Simulation summary

## Pb$_4$Zn$_2$Se$_5$Te (space group P3m1, #156), on the lattice of Cd4Zn2Se5Te
r²SCAN results
remark: doubtful: the gap is so narrow that the bands may be crossed or inverted
calculated E$_g$ (direct): 0.689 eV

## ordered Cd$_{0.75}$Zn$_{0.25}$S (space group P$\bar{4}$3m, #215)
PBEsol results
a: 5.711 Å
theoretical density: 4.732 g/cc
average distance from each atom to its closest neighbor: 2.408 Å

## Ru6Ag6CuNi3 (space group Fmm2), +2.25% shear strain between [001] and [100]
HSEsol results
calculated energy gap: 0.00 eV

## W$_2$Re$_2$S$_5$Te$_3$ (space group P3m1, #156), -1% biaxial strain in the (0001) plane
WC results
D(E) averaged from about 0.4 eV below to about 0.4 eV above E$_F$: 0.333 states/eV per atom

## Rb2GeBr4 (space group I4/mmm)
WC results
average volume per atom: 36.2 Å3/atom

## NaAlZr2O6 (space group Pmm2)
PBEsol results
remark: doubtful
harmonic average of the effective mass of holes over crystal directions: 2.560 m₀

## Fe$_7$Au$_9$ (space group I4/mmm, #139)
SevenNet-0 (machine-learned potential) results
remark: not the ground state
lowest zone-center optical phonon frequency (negative if imaginary): -99.59 1/cm

## CdTe, +4.5% shear strain between [001] and [110]
r²SCAN results
strain energy E$_s$: 4.473 meV atom⁻¹
shearing stress (τ): 0.899 GPa

## Sc4RuCu2Zn (space group R-3m), on the lattice of Sc4RuPd2Zn
PBEsol results
calculated energy gap: 0.00 eV

## L21 MnCo$_2$Al
HSE06 results
remark: doubtful
K$_0$: 92 GPa

## CaSe$_2$ (space group Pnnm, #58)
HSE06 results
average volume per atom: 29.3 Å3/atom

## TaMoN (space group P4/nmm, #129), at 1.5 GPa
r²SCAN results
relative volume variation: -0.470 %

## PdCuAsO (space group P4/nmm)
PBEsol results
ΔH$_f$: -0.29 eV atom⁻¹

## Cu$_2$HgPbSeTe$_3$ (space group Cm, #8)
r²SCAN results
theoretical density: 6.966 g/cc
average distance from each atom to its closest neighbor: 2.560 Å
a: 8.784 Å
cell parameter along the b axis: 8.757 Å
lattice parameter c: 7.573 Å
conventional unit-cell parameter β: 125.3 deg

## Al4PAs3 (space group Amm2), on the lattice of Ga4PAs3
PET-OMAD-S+D3(BJ) (machine-learned potential) results
G$_{VRH}$: 37.04 GPa
E$_{VRH}$: 96.55 GPa
Poisson's ratio from the Hill-averaged bulk and shear moduli: 0.303
longitudinal wave speed c$_L$ in a polycrystal: 6.093 km/s
aggregate shear-wave velocity V$_S$: 3.237 km/s
elastic Debye temperature θ$_D$: 388.2 K

## Co$_4$Ag$_3$ (space group I4/mmm, #139)
r²SCAN results
remark: doubtful: it relaxed to a cell whose proportions differ from the given one's by over 8%
average volume per atom: 13.8 Å3/atom

## AuPbTeF (space group P4/nmm, #129)
BEEF-vdW results
conduction-band effective mass: 0.29 m₀

## NiPbH6 (space group R-3m), +1.2% biaxial strain in the (10-10) plane
revTPSS results
calculated energy gap: 2.58 eV

## BaNiIrSi$_2$ (space group I$\bar{4}$m2, #119)
r²SCAN results
average volume per atom: 20.2 Å3/atom

## IrCr2SbO8 (space group Cmmm), on the lattice of IrCr2BiO8
r²SCAN results
remark: doubtful
average distance from each atom to its closest neighbor: 1.985 Å
mean distance between the antimony site and the 6 closest atoms: 2.018 Å

## YInRu$_2$O$_7$ (space group Imma, #74)
HSE06 results
remark: not the ground state; doubtful
calculated energy gap: 0.91 eV

## Cs2LiInCl6 (space group Fm-3m), on the lattice of Cs2LiFeCl6
WC results
remark: doubtful
harmonic average of the effective mass of holes over crystal directions: 1.281 m₀

## ordered IrGa$_{0.2}$Al$_{0.8}$ (space group P4/mmm, #123), +1.5% shear strain between [110] and [001]
LDA results
D(E) averaged from about 0.2 eV below to about 0.2 eV above E$_F$: 0.310 states/eV per atom

## Ni$_2$CoSn (space group F$\bar{4}$3m, #216)
PBEsol+DMFT results
max. long-lived d moment (PM state): 0.561 μB
largest instantaneous d-shell magnetic moment: 1.452 μB
quasiparticle mass enhancement: 1.879